First-principles data

According to r2SCAN+rVV10, 1L-MoTe2 supported on NiSi2(110) has a W_ad (unrelaxed) of 0.397 J m⁻², a sheet-to-surface distance of 3.41 angstrom, a contact work function of 4.84 eV and a vacuum level shift on adding the 2D layer of -0.332 eV.
According to r2SCAN+rVV10, 1L-ZrSe3 supported on ZrSiTe has a W_ad (unrelaxed) of 0.324 J m⁻², a sheet-to-surface distance of 3.36 angstrom, a contact work function of 4.94 eV and a vacuum level shift on adding the 2D layer of 0.0222 eV.